## Sr2ScPt3Ge4 (#115)
r2SCAN results
N(EF) including spin-orbit coupling: 0.46 per eV per atom

## L12 AgAu3
r2SCAN results
N(EF) including spin-orbit coupling: 0.27 per eV per atom

## YTaRu2 (P4/mmm)
r2SCAN results
N(EF) including spin-orbit coupling: 0.33 per eV per atom
cohesive energy with SOC: 6.41 eV/atom

## V2WMoC3 (#8)
r2SCAN results
N(EF) including spin-orbit coupling: 0.51 per eV per atom

## Rh2PtInB (#123)
r2SCAN results
N(EF) including spin-orbit coupling: 0.10 per eV per atom

## Y5Pt3 (#193)
r2SCAN results
N(EF) including spin-orbit coupling: 0.92 per eV per atom
cohesive energy with SOC: 5.52 eV/atom

## Ca5Zn2Sn5 (Immm)
r2SCAN results
N(EF) including spin-orbit coupling: 0.25 per eV per atom

## Ta2Ru3Ga (#123)
r2SCAN results
N(EF) including spin-orbit coupling: 0.59 per eV per atom

## CaPt2In3 (#224)
r2SCAN results
N(EF) including spin-orbit coupling: 0.57 per eV per atom

## MnPtAu2 (#123)
r2SCAN results
N(EF) including spin-orbit coupling: 0.20 per eV per atom

## Ir4Ga3Al (P4/mmm)
r2SCAN results
N(EF) including spin-orbit coupling: 0.24 per eV per atom

## CaTiIr2Al (#119)
r2SCAN results
N(EF) including spin-orbit coupling: 0.55 per eV per atom
cohesive energy with SOC: 5.44 eV/atom

## ScPd12Sn3 (#123)
r2SCAN results
N(EF) including spin-orbit coupling: 0.18 per eV per atom

## FePd2Pt6 (#136)
r2SCAN results
N(EF) including spin-orbit coupling: 0.94 per eV per atom

## Sc2MgIr4In (P4/mmm)
r2SCAN results
N(EF) including spin-orbit coupling: 0.29 per eV per atom

## Sc4As3Te (#194)
r2SCAN results
N(EF) including spin-orbit coupling: 0.23 per eV per atom